DFT results

DFT-r2SCAN run on Rh₃Si₂Y (1 0 1) surface (space group Imma), top layer a half-occupied layer of Rh, then 2 Si finished: surface energy = 1.9 J/m2
r2SCAN+rVV10 with HSE06 band edges run on 2H-WSe2 (space group P63/mmc), Sb on Se's site, in the growth that favours it most finished: ΔH_f (E_F = E_VBM + E_g/2) = 0.92 eV